Cd4Al6O12Te [I-43m], neutral Cd interstitial, 46-atom cell / DFT (PBEsol) / computed largest energy gap near the Fermi level 1.780 eV / computed highest occupied to lowest unoccupied eigenvalue gap 1.208 eV